formula; system; theory; remark; result
α-cristobalite SiO₂(101) with 4.9 Q³ silanols/nm²; "O atom (in F4HO2W; bonded to O and W) of the adsorbed product of the step O-WF5* + H2O2 → O-WF4(OOH)* + HF (earlier: WF6 binds at O-H and loses F as HF), θ = 0.61 nm⁻²"; r2SCAN on r2SCAN+rVV10 geometries; the product may have lower forms; ground-state q_Bader(O) -0.53 e
amorphous HfO₂ with 6.7 OH groups/nm²; "surface O atom (bonded to Hf, and to Si of the adsorbate; accepting an H bond from O; level with the adsorbate-free surface's top heavy atom) beside reacted SiH3Cl (split into SiH3 (on O) and Cl (on Hf)), θ = 0.84 nm⁻²"; r2SCAN on r2SCAN+rVV10 geometries; "one small patch, and a learned potential made the glass; other products may be lower"; "ground-state q_Bader(O) -1.49 e; Bader charge on core-ionised O, counting the hole's positive charge -0.86 e"
alpha-alumina; calcium-vacancy pair (Ca(Al)–V(Al)), charge state -2; r2SCAN; -; "2-atom average of the O net atomic charge (Bader) at 2.7 Å from the defect center -1.65 e; Bader charge on a single O atom at 2.8 Å from the defect centre -0.87 e; net Bader charge of one oxygen atom located 3.2 Å from the center of the defect, for the lower-valued of 2 kinds of site there -1.64 e; Bader charge of one O atom 3.2 Å from the defect center (higher value of the 2 types at that distance) -0.86 e; Bader charge on a single O atom at 4.0 Å from the defect centre -1.63 e; Bader charge on a single O atom at 4.1 Å from the defect centre -1.64 e"